Calculated properties

tetragonal MnC4N6 in P42/mnm, O_N center (next to 1 C), 1 in 24
functional: PBE0
remark: not the ground state; doubtful: the run may have ended in a false, metastable or unconverged electronic or spin state
net magnetic moment of the simulation cell (spin only): 21 Bohr magnetons

tetragonal Rb2GeCl4Br2 in I4/mmm, Se_Cl center, 1 in 16
functional: PBEsol
net magnetic moment of the simulation cell (spin only): 1 Bohr magnetons
maximum spin magnetic moment on a single atom: 0.460 Bohr magnetons

trigonal HfSn3SSe7 in P3m1, neutral V_Se center (site 2 of 7), 36-atom cell
functional: r2SCAN+D3(BJ)
remark: doubtful: the moment doesn't fit the electron count, so bands are partly filled on this k-mesh
net magnetic moment of the simulation cell (spin only): 1.577 Bohr magnetons
maximum spin magnetic moment on a single atom: 0.321 Bohr magnetons

orthorhombic MgInGaO4 in Imma, neutral V_In center, 28-atom cell
functional: r2SCAN
net magnetic moment of the simulation cell (spin only): 3 Bohr magnetons
maximum spin magnetic moment on a single atom: 0.652 Bohr magnetons

monoclinic FeBi2F8 in C2/m, neutral Bi_i center, 33-atom cell
functional: PBEsol
net magnetic moment of the simulation cell (spin only): 13 Bohr magnetons
maximum spin magnetic moment on a single atom: 3.621 Bohr magnetons

Ag2ZnSnS4 in I-42m, V substituting for Sn, 1 in 4
functional: r2SCAN
net magnetic moment of the simulation cell (spin only): 1 Bohr magnetons
maximum spin magnetic moment on a single atom: 1.079 Bohr magnetons

trigonal Al2B6N5P3 in P3m1, Se_P center (site 1 of 3), 8.33% Se
functional: PBEsol
remark: doubtful
net magnetic moment of the simulation cell (spin only): 0.102 Bohr magnetons
maximum spin magnetic moment on a single atom: 0.001 Bohr magnetons

Mg3MoN4 in Pmn21, Ag substituting for Mg (site 1 of 2), 1 in 12
functional: r2SCAN
net magnetic moment of the simulation cell (spin only): 1 Bohr magnetons
maximum spin magnetic moment on a single atom: 0.241 Bohr magnetons

6H-SiC in P63mc, F substituting for C (site 1 of 3), 1 in 24
functional: PBEsol
remark: doubtful
net magnetic moment of the simulation cell (spin only): 0.289 Bohr magnetons
maximum spin magnetic moment on a single atom: 0.008 Bohr magnetons

ScAl2N3 in P3m1, neutral Al vacancy (site 2 of 4), 48-atom cell
functional: optB86b-vdW
remark: doubtful: the moment doesn't fit the electron count, so bands are partly filled on this k-mesh
net magnetic moment of the simulation cell (spin only): 1.849 Bohr magnetons
maximum spin magnetic moment on a single atom: 0.438 Bohr magnetons

BaO2 in Cmce, neutral Ba vacancy (site 2 of 2), 24-atom cell
functional: PBEsol
net magnetic moment of the simulation cell (spin only): 2 Bohr magnetons
maximum spin magnetic moment on a single atom: 0.144 Bohr magnetons

tetragonal CoNi2AgAl4 in P4/mmm, neutral V_Co center, 32-atom cell
functional: BEEF-vdW
remark: doubtful
net magnetic moment of the simulation cell (spin only): 0.002 Bohr magnetons